Calculated properties

HSE06 run on Be5Zn5S8Te2 (space group Cm), Au substituting for Zn (site 3 of 5), 1 in 10 finished: calculated maximum gap around the Fermi energy = 1.506 eV, calculated energy gap between occupied and unoccupied states = 0.000 eV
HSE06 run on Cd2SeTe (space group Pmm2) finished: calculated maximum gap around the Fermi energy = 1.316 eV, calculated energy gap between occupied and unoccupied states = 1.316 eV